DFT results

We ran r²SCAN+rVV10 with HSE06 band edges on trigonal Ge<sub>2</sub>As<sub>2</sub>Te<sub>5</sub> (0001) grown on ferroelectric orthorhombic ZrO<sub>2</sub> (100) and found that its valence band offset (Ge<sub>2</sub>As<sub>2</sub>Te<sub>5</sub> relative to ZrO<sub>2</sub>) is 3.19 eV and its conduction band offset (Ge<sub>2</sub>As<sub>2</sub>Te<sub>5</sub> relative to ZrO<sub>2</sub>) is -1.86 eV.